First-principles data

## IrO6Sr3 (P1)
DFT-r2SCAN results
E_hull: 0.0 meV/atom
E_coh per atom: 5.26 eV/atom
theoretical density: 6.44 g/cm³
formation energy per atom including spin-orbit coupling: -2.313 eV/atom

## iron (P6_3/mmc)
DFT-r2SCAN results
density of states at the Fermi level: 0.76 per eV per atom

## Al2Pd5U (I4/mmm)
DFT-r2SCAN results
ε′(633 nm): 4.8
optical dielectric constant (imaginary part, 633 nm): 15

## Ca2F8NaV (Cmmm)
DFT-HSE06 results
calculated VBM–CBM gap: 3.63 eV

## Hf2SeZr (Cmcm)
DFT-r2SCAN results
N(EF) with SOC: 0.49 per eV per atom

## AlSnSe2 (I4/mcm)
r2SCAN+rVV10 results
Al 3p electron count per atom (filled states): 1.7
Sn 5s electron count per atom (filled states): 1.8
occupied Sn 5s band centre relative to EF: -7.24 eV
Sn 5p electron count per atom (filled states): 2.0
occupied Sn 5p band centre relative to EF: -4.08 eV
Se 4p electron count per atom (filled states): 4.5

## Ba2BiNSr (P4/mmm)
r2SCAN+rVV10 results
N(EF) with SOC: 0.03 per eV per atom

## AgO4Pd2 (Fd-3m)
DFT-HSE06 results
calculated VBM–CBM gap: 0.00 eV

## Hf3O12Yb4 (P-1)
DFT-r2SCAN results
magnitude of the Yb spin magnetic moment with spin-orbit coupling: 0.85 μB

## CuPdPtSc (I-4m2)
DFT-r2SCAN results
elastic shear modulus: 61.1 GPa
Young's modulus of elasticity: 163 GPa
Poisson's coefficient ν: 0.33
theoretical density: 11.2 g/cm³
bulk modulus (K): 163 GPa
AU: 0.66

## Ca2Ag3Au (Cm)
DFT-r2SCAN results
N(EF) with SOC: 0.34 per eV per atom

## PdSbTb (P6_3/mmc)
DFT-r2SCAN results
ε″ (interband, 0.5 eV): 3.7
ε″ (interband, 0.75 eV): 1.9
ε″ (interband, 1 eV): 16
ε″ (interband, 1.25 eV): 36
ε″ (interband, 1.5 eV): 21
ε″ (interband, 2 eV): 20

## Sc2CoAgSn2 (P3m1)
DFT-r2SCAN results
worst-axis ρ0λ: 51.0 ×10⁻¹⁶ Ω m²

## AcMoN3 (C2/c)
DFT-r2SCAN results
N 2p electron count per atom (filled states): 3.9
VBM-referenced center of mass of the occupied N 2p partial DOS: -1.97 eV

## Pt2CrS6 (C2/m)
r2SCAN+rVV10 results
worst-axis ρ0λ: 77.4 ×10⁻¹⁶ Ω m²
transport spin polarisation: 37 %

## Ca2PdRh (P4/mmm)
DFT-r2SCAN results
unscreened Drude plasma frequency ħω_p: 5.37 eV
unscreened plasma energy (minimum over polarisation directions): 4.85 eV
position of the lowest plasmon resonance: 10.18 eV
−ε1/ε2 at 633 nm: 0.86
solar absorptance of an opaque sample: 34 %
visible light transmittance of a 10 nm film: 42 %

## yttrium dialuminide (P6_3/mmc)
DFT-r2SCAN results
Y-4d N(EF) per eV per Y atom: 0.84
Al-3p N(EF) per eV per Al atom: 0.22

## Ni4Ti3Zn2 (P-3m1)
DFT-r2SCAN results
⟨V_Bader⟩(Ti): 10.1 Å^3
⟨V_Bader⟩(Ni): 14.4 Å^3
⟨V_Bader⟩(Zn): 13.2 Å^3

## IrLa4Sn8 (Pmm2)
DFT-r2SCAN results
worst-axis ρ0λ: 98.6 ×10⁻¹⁶ Ω m²

## Ba2Ca6Pt (Fm-3m)
DFT-r2SCAN results
local magnetic moment on Ba: 0.08 μB

## Au4In7La3 (C2/m)
DFT-r2SCAN results
average volume per atom: 24.4 Å^3/atom

## In6MgO12W (P-1)
r2SCAN+U results
me*: 0.28 m0

## LaYRu2Zn (Imm2)
DFT-r2SCAN results
La 5d electron count per atom (filled states): 2.4
occupied La 5d band centre relative to EF: -2.24 eV
La 4f electron count per atom (filled states): 0.2
occupied La 4f band centre relative to EF: -1.45 eV
Y 4d electron count per atom (filled states): 2.0
occupied Y 4d band centre relative to EF: -2.07 eV

## PSn3Y5 (P6_3/mcm)
DFT-r2SCAN results
solar absorptance of an opaque sample: 52 %
visible light transmittance of a 10 nm film: 26 %
spectral width of the hyperbolic regime: 0.00 eV
interband ε2 averaged over 800–2500 nm: 25